Crystal  Symmetry  System  Theory  Energy relative to the unstrained cell [meV/atom]  Uniaxial stress, positive in tension [GPa]
TiTa2Nb3  P4/mmm  +3% uniaxial strain along [110]  CHGNet 0.3.0 (machine-learned potential)  2.304  1.505